Within DFT-PBEsol, Ba2Pt3PdGa4 (C222) is found to have a near-Fermi-level density of states (DOS, window half-width ≈ 0.4 eV) of 0.533 states/eV per atom. Within DFT-r2SCAN, a tantalum-on-tungsten substitution (TaW) in W2MoReS8 (Imm2) (1 in 4) (remark: doubtful: the average over energy may be far from the value at the Fermi level itself, and can even change the other way) is found to have a near-Fermi-level density of states (DOS, window half-width ≈ 0.4 eV) of 0.287 states/eV per atom. A15 Nb3Ge (Pm-3n) was studied in DFT-HSE06, where its near-Fermi-level density of states (DOS, window half-width ≈ 0.4 eV) equals 0.901 states/eV per atom. Within DFT-r2SCAN, a nitrogen-on-carbon substitution (NC) (site 1 of 4) in Ta5Nb3C8 (R-3m) (4.17% N) is found to have a near-Fermi-level density of states (DOS, window half-width ≈ 0.4 eV) of 0.321 states/eV per atom. Ir4Rh4Zn4AlIn3 (P-43m) was studied in DFT-HSE06 (remark: doubtful), where its near-Fermi-level density of states (DOS, window half-width ≈ 0.4 eV) equals 0.249 states/eV per atom. L12 NbRh3 was studied in DFT-HSE06, where its near-Fermi-level density of states (DOS, window half-width ≈ 0.4 eV) equals 0.395 states/eV per atom. A neutral Al-on-Si antisite in CoAlSi (F-43m) (24-atom cell) was studied in DFT (LDA), where its near-Fermi-level density of states (DOS, window half-width ≈ 0.4 eV) equals 0.642 states/eV per atom. The neutral carbon interstitial (C_i) in LaZrN2 (R-3m) (28-atom cell) was studied in r2SCAN+SOC, where its near-Fermi-level density of states (DOS, window half-width ≈ 0.4 eV) equals 0.240 states/eV per atom. Within DFT (LDA), a palladium-on-platinum substitution (PdPt) (next to 6 Te) in Pt2Te3 (R-3m) (1 in 16) is found to have a near-Fermi-level density of states (DOS, window half-width ≈ 0.4 eV) of 0.377 states/eV per atom. Neutral antisite calcium on the magnesium sublattice (CaMg) in Ca2MgAu (P4/mmm) (32-atom cell) was studied in r2SCAN+SOC, where its near-Fermi-level density of states (DOS, window half-width ≈ 0.4 eV) equals 0.638 states/eV per atom. A neutral missing gadolinium atom (VGd) in GdMnSi (P4/nmm) (24-atom cell) was studied in DFT-HSE06, where its near-Fermi-level density of states (DOS, window half-width ≈ 0.4 eV) equals 0.452 states/eV per atom, its spin polarization ratio near the Fermi energy equals 1.12 %, its total magnetic moment per cell equals 83.61 Bohr magnetons and its max. atomic spin moment m_s equals 7.348 Bohr magnetons. Within BEEF-vdW, a neutral Bi-on-Se antisite (site 1 of 2) in Sc4BiSe3 (Pmmm) (32-atom cell) is found to have a near-Fermi-level density of states (DOS, window half-width ≈ 0.4 eV) of 0.598 states/eV per atom. A rhenium-on-platinum substitution (RePt) (10-fold site) in Pt3Ge2 (Cmcm) (16.7% Re) was studied in HISS, where its near-Fermi-level density of states (DOS, window half-width ≈ 0.4 eV) equals 0.278 states/eV per atom. Neutral antisite calcium on the palladium sublattice (CaPd) in Ca2Pd3Si (R-3m) (24-atom cell) was studied in WC, where its near-Fermi-level density of states (DOS, window half-width ≈ 0.4 eV) equals 0.420 states/eV per atom. MoPt3 (P63/mmc) was studied in DFT-PBEsol, where its near-Fermi-level density of states (DOS, window half-width ≈ 0.4 eV) equals 0.810 states/eV per atom, its modulus of rigidity (Hill average) equals 113.1 GPa, its Young's modulus (Voigt–Reuss–Hill average) equals 301.1 GPa, its elastic modulus C11 equals 473.9 GPa, its elastic modulus C12 equals 227.1 GPa and its elastic modulus C13 equals 194.4 GPa. A tin-on-aluminum substitution (SnAl) (site 1 of 3) in RuCu4Al10 (I4/mmm) (1 in 20) was studied in DFT-r2SCAN, where its near-Fermi-level density of states (DOS, window half-width ≈ 0.4 eV) equals 0.348 states/eV per atom.